Calculated properties

Formula, Space group, Functional, Result
protactinium ruthenium arsenide (PaRuAs2), P4/nmm, r2SCAN meta-GGA, formation energy per atom -0.84 eV atom⁻¹
manganese vanadium oxide (Mn2VO4), Cm, r2SCAN+U, maximum local magnetic moment 4.15 μB; μ_0M 0.89 T; E(lowest non-FM order) − E(FM) -21 meV per magnetic atom